| Compound | Space group | Theory | N(E) within ~0.2 eV of E$_{F}$ [states/eV per atom] | Spin polarization near the Fermi level [%] | Largest single-site spin moment (m$_{max}$) [Bohr magnetons] |
|---|---|---|---|---|---|
| Gd$_{4}$BiSbS$_{4}$ | P4/mmm, tetragonal | optB86b-vdW+U | 0.538 | -6.51 | 6.876 |